formula; system; functional; remark; shift in adsorption energy vs. the clean surface (positive if weaker) [eV]
TiCpCl3 adsorbed on Al-terminated Al3Ti(110) precovered with 8.6 Cl per nm²; 1.4 nm² cell; r²SCAN+rVV10//rev-vdW-DF2; "the same calculation in rev-vdW-DF2 missed its lab check on clean surfaces; the surface itself rearranges; an adsorbed state may be short-lived; may include the slab's own magnetism; may include a further rebuilding of the surface; the layer is metastable; it binds differently on the clean surface"; 0.57
Mo(acac)3 on Mo(110) with 11.4 preadsorbed Si atoms per nm²; 1.75 nm² cell, acac: acetylacetonate; r²SCAN+rVV10//rev-vdW-DF2; "the same calculation in rev-vdW-DF2 missed its lab check on clean surfaces; it binds differently on the clean surface"; 5.21
AlH3(N(CH3)3) adsorbed on Al/Ir-terminated IrAl(110) precovered with 3.9 Al per nm²; 1.02 nm² cell; rev-vdW-DF2; "this method missed its lab check on clean surfaces; the surface itself rearranges; it may split as it lands"; 1.69
SiHCl2 adsorbed on Si-terminated MnP-type RhSi(011) (axes b < a < c) precovered with 4.4 CH2CHCH2 per nm²; 1.58 nm² cell; rev-vdW-DF2; "this method missed its lab check on clean surfaces; the layer rearranges into a higher form than its reference, and a lower one may exist; an adsorbed state may be short-lived"; 1.05
Ir(CO)3 on Ir(111) with 6.2 preadsorbed CH3C per nm²; 1.61 nm² cell; r²SCAN+rVV10//rev-vdW-DF2; "the same calculation in rev-vdW-DF2 missed its lab check on clean surfaces; the clean surface's cell may differ in width"; 0.64
SiH3N(CH3)2 adsorbed on Si-terminated Mo3Si(110) precovered with 14.8 F per nm²; 1.35 nm² cell; RPBE//rev-vdW-DF2; "the same calculation in rev-vdW-DF2 missed its lab check on clean surfaces; the surface itself rearranges; the layer rearranges into a lower form than its reference; an adsorbed state may be short-lived; it may split as it lands; may include a further rebuilding of the surface; it binds differently on the clean surface"; 1.56
HI on (0001)-oriented ruthenium with a preadsorbed MeCp density of 1.9 × 10¹⁴ cm⁻²; 1.59 nm² cell; r²SCAN+rVV10//rev-vdW-DF2; "the same calculation in rev-vdW-DF2 missed its lab check on clean surfaces; an adsorbed state may be short-lived; the clean surface's cell may differ in width"; -0.01
SiHI2 adsorbed on Si-terminated CoSi2(111) precovered with 1.8 PF3 per nm²; 1.12 nm² cell; optB88-vdW//rev-vdW-DF2; "the same calculation in rev-vdW-DF2 missed its lab check on clean surfaces; an adsorbed state may be short-lived"; -0.05
SiH2I adsorbed on Si-terminated tetragonal MoSi2(112) precovered with 3.6 (Cp) per nm²; 1.65 nm² cell; RPBE//rev-vdW-DF2; "the same calculation in rev-vdW-DF2 missed its lab check on clean surfaces; the layer rearranges into a higher form than its reference, and a lower one may exist; the search may have missed a lower arrangement of the layer; the clean surface's cell may differ in width"; 1.55
CH3 adsorbed on Al/Ni-terminated NiAl(110) precovered with 3.0 Me-amd per nm²; 1.64 nm² cell, Me-amd: N,N'-dimethylacetamidinate; r²SCAN+rVV10//rev-vdW-DF2; "the same calculation in rev-vdW-DF2 missed its lab check on clean surfaces; the clean surface's cell may differ in width"; 0.05
Ti(CH3)Cl3 on the Si-terminated (111) facet of TiSi2 (C54 structure) after preadsorption of 3.7 N(CH3)2 per nm²; 1.36 nm² cell; r²SCAN+rVV10//rev-vdW-DF2; "the same calculation in rev-vdW-DF2 missed its lab check on clean surfaces; an adsorbed state may be short-lived; it binds differently on the clean surface"; 0.49
Cu(dmap)2 adsorbed on Al-terminated θ-CuAl2(001) precovered with 2.7 CH3CH(CH2)CH3 per nm²; 1.83 nm² cell, dmap: 1-dimethylamino-2-propoxide; r²SCAN+rVV10//rev-vdW-DF2; "the same calculation in rev-vdW-DF2 missed its lab check on clean surfaces; the surface itself rearranges; the layer rearranges into a higher form than its reference, and a lower one may exist; a bond is so stretched that an adsorbate may be little more than its pieces; the search may have missed a lower arrangement of the layer; the clean surface was searched harder than the layer; it binds differently on the clean surface"; 0.35
RuCl2(CO)3 adsorbed on Al-terminated RuAl(100) precovered with 1.9 CH3CH(CH2)CH3 per nm²; 1.07 nm² cell; optB88-vdW//rev-vdW-DF2; "the same calculation in rev-vdW-DF2 missed its lab check on clean surfaces; it may split as it lands; an adsorbed state may be short-lived"; -0.04
adsorbed SiH4 on the Si-terminated (10-12) surface of NbSi2 at a preadsorbed Si coverage of 13.7 atoms nm⁻²; 1.53 nm² cell; RPBE//rev-vdW-DF2; "the same calculation in rev-vdW-DF2 missed its lab check on clean surfaces; an adsorbed state may be short-lived; the layer has a lower arrangement that the search missed; it binds differently on the clean surface"; 0.36
CO2 adsorbed on Rh(211) precovered with 9.4 CO per nm²; 1.07 nm² cell; RPBE//rev-vdW-DF2; "the same calculation in rev-vdW-DF2 missed its lab check on clean surfaces; it binds differently on the clean surface"; -0.16
ScI3 adsorbed on Al/Sc-terminated Al3Sc(111) precovered with 8.6 CH3 per nm²; 1.16 nm² cell; RPBE//rev-vdW-DF2; "the same calculation in rev-vdW-DF2 missed its lab check on clean surfaces; it binds differently on the clean surface"; 1.73
Ti(N(CH3)2)2Cl2 adsorbed on Al-terminated γ-TiAl(110) precovered with 7.3 Cl per nm²; 1.37 nm² cell; optB88-vdW//rev-vdW-DF2; "the same calculation in rev-vdW-DF2 missed its lab check on clean surfaces; the surface itself rearranges; the layer rearranges into a lower form than its reference; the layer has a lower arrangement that the search missed; the search may have missed a lower arrangement of the layer; may include a further rebuilding of the surface; the layer is metastable; it binds differently on the clean surface"; 1.28
SiHCl2/N(CH3)2-covered tetragonal WSi2(112) (Si-terminated, 4.0 N(CH3)2/nm²); 1.24 nm² cell; r²SCAN+rVV10//rev-vdW-DF2; "the same calculation in rev-vdW-DF2 missed its lab check on clean surfaces; an adsorbed state may be short-lived"; 0.60
SiH2Cl2 adsorbed on Ni/Si-terminated NiSi(111) precovered with 1.3 iPr-amd per nm²; 1.54 nm² cell, iPr-amd: N,N'-diisopropylacetamidinate; RPBE//rev-vdW-DF2; "the same calculation in rev-vdW-DF2 missed its lab check on clean surfaces; the clean surface's cell may differ in width"; 0.10
AlI3 adsorbed on the Al/Rh-terminated (110) surface of RhAl precovered with Al at 15.8 nm⁻²; 1.01 nm² cell; rev-vdW-DF2; "this method missed its lab check on clean surfaces; the surface itself rearranges; an adsorbed state may be short-lived; it may split as it lands; the clean surface was searched harder than the layer"; 0.64